DFT results

Compound; Case; Functional; Remark; ⁶⁷Zn C_Q [MHz]
a-In-Zn-O (cation ratio In:Zn = 2:1); Zn atom (bonded to 4 O at 1.91 to 2.03 Å), undefected host, quenched structure no. 8; LAK on r2SCAN geometries; "such values missed their lab check; a learned potential made the glass"; 21.8